Simulation summary

SiH₃ on amorphous SiO₂ with 4.1 OH/nm², associative (non-dissociative) adsorption at 0.69 nm⁻² / rev-vdW-DF2//r²SCAN+rVV10 (remark: the same calculation in r2SCAN+rVV10 missed its lab check; one small patch, and a learned potential made the glass; the surface is metastable, as it has a lower form) / binding energy to the surface (negative if bound): -0.35 eV
half-Heusler PtMgSb in No. 216, at the r2SCAN equilibrium geometry / LAK / ballistic conductance per unit area across the (001) plane: 0.650 ×10¹⁵ S/m² / ballistic conductance per unit area across the (110) plane: 0.635 ×10¹⁵ S/m² / ballistic conductance per unit area across the (111) plane: 0.666 ×10¹⁵ S/m²
the gas-phase reaction Ti(OMe)4 + SiH4 → TiH(OMe)3 + SiH3(OMe) / PBE0-D3(BJ) (remark: not checked against measurements) / enthalpy of reaction at 298 K: 67.2 kJ/mol / molar reaction entropy Δ_rS_m at 298 K and 1 bar: 24 J/(mol K)
gas-phase reaction GaH2(OiPr) → GaH2 + OiPr / a collision-limit estimate on r²SCAN-D4//PBE0-D3(BJ) (remark: not checked against measurements) / log10 of an upper bound on the high-pressure rate constant in s⁻¹ at 200 °C: -23.3 / log10 of an upper bound on the high-pressure rate constant in s⁻¹ at 300 °C: -16.0 / log10 of an upper bound on the high-pressure rate constant in s⁻¹ at 400 °C: -10.9